First-principles data

We ran DFT-r2SCAN on an O atom (bonded to 3 Ga; 3.24 Å from the defect) at an O vacancy (charge 0; the missing O was bonded to 3 Ga; nearest metals Ga at 1.4 Å, Ga at 1.5 Å, Ga at 2.3 Å, Ga at 3.2 Å and Ga at 3.6 Å) in amorphous Ga2O3 (remark: not checked against measurements; a learned potential made the glass; with the core hole its sign may differ) and found that its initial-state chemical shift of the O 1s binding energy from its mean in the defect-free film is -0.69 eV and its initial-state ΔBE(O 1s) vs. the same atom without the defect is -0.16 eV.
When an O atom (bonded to 3 In and 1 Zn; 2.91 Å from the defect) at interstitial H (charge -1; as H on metal; nearest metals In at 1.9 Å, Zn at 1.9 Å, Zn at 2.5 Å, In at 3.2 Å and In at 3.3 Å) in amorphous InGaZnO4 (cooled at 3 K/ps) is calculated with DFT-r2SCAN (remark: not checked against measurements; a learned potential made the glass; usually not the lowest form at this charge; includes a lasting rearrangement of the glass; without the cell's charged background, about 0.2 eV higher per unit of positive charge; with the core hole its sign may differ), the initial-state chemical shift of the O 1s binding energy from its mean in the defect-free film is 0.00 eV and the initial-state ΔBE(O 1s) vs. the same atom without the defect is -0.06 eV.